Simulation summary

PBEsol run on monoclinic CaGa4O7 (C2/c, #15), uniaxial [010] strain of +1.5%, laterally clamped (remark: doubtful) finished: directionally averaged hole effective mass (harmonic mean) = 1.689 m_0
WC run on trigonal SrPb2Te3 (P-3m1, #164) finished: directionally averaged hole effective mass (harmonic mean) = 0.230 m_0, median optical transition energy E_med = 2.758 eV
LDA run on rhombohedral lanthanum aluminum oxide (R-3c, #167) finished: directionally averaged hole effective mass (harmonic mean) = 1.610 m_0
rev-vdW-DF2 run on Lu2Ge2O5 (P-3m1), on the lattice of Sc2Ge2O5 (remark: doubtful) finished: directionally averaged hole effective mass (harmonic mean) = 1.340 m_0
HSE06+D3(BJ) run on orthorhombic carbon disulphide (Cmce, #64), at a pressure of 4 GPa (remark: doubtful) finished: directionally averaged hole effective mass (harmonic mean) = 0.785 m_0
MGGAC run on CaHOBr (P63mc) finished: directionally averaged hole effective mass (harmonic mean) = 1.148 m_0
LDA run on C2F6Hg2O6S2 (P-1), at 1.5 GPa finished: directionally averaged hole effective mass (harmonic mean) = 4.462 m_0
BEEF-vdW run on orthorhombic Cs2ZnSi (Cmcm, #63), -3% (001) biaxial strain, out-of-plane dimension fixed finished: directionally averaged hole effective mass (harmonic mean) = 0.572 m_0, strain energy E_s = 7.682 meV per atom, average in-plane stress (σ_xx + σ_yy)/2 (tensile > 0) = -1.011 GPa
r²SCAN+D3(BJ)-ATM run on C4H10N4S2 (P21/c) finished: directionally averaged hole effective mass (harmonic mean) = 2.338 m_0
rVV10 run on monoclinic C14H8S2 (P21/c, #14) finished: directionally averaged hole effective mass (harmonic mean) = 2.479 m_0, G_VRH = 5.31 GPa, Hill-averaged Young's modulus = 14.13 GPa, polycrystalline Poisson's ratio ν (Hill average) = 0.330
optB88-vdW run on tetragonal RbF5 (I41/amd, #141), same cell size and shape as KF5 finished: directionally averaged hole effective mass (harmonic mean) = 0.407 m_0
SCAN+rVV10 run on B6As5Sb (Cm), +2% biaxial strain in the (001) plane finished: directionally averaged hole effective mass (harmonic mean) = 0.228 m_0
LAK run on monoclinic Ge2H12B2N2 (P21/c, #14) (remark: doubtful) finished: directionally averaged hole effective mass (harmonic mean) = 2.509 m_0
PBEsol run on monoclinic KHgTe (C2/m, #12) finished: directionally averaged hole effective mass (harmonic mean) = 0.729 m_0, G_VRH = 6.80 GPa, Hill-averaged Young's modulus = 18.40 GPa, polycrystalline Poisson's ratio ν (Hill average) = 0.353, polycrystalline P-wave velocity = 2.261 km s⁻¹
optB86b-vdW run on triclinic C2H8ClN5O (P-1, #2) finished: directionally averaged hole effective mass (harmonic mean) = 3.721 m_0
vdW-DF3-opt1 run on triclinic C20H16Br2 (P-1, #2), at a pressure of 4.5 GPa (remark: doubtful) finished: directionally averaged hole effective mass (harmonic mean) = 2.108 m_0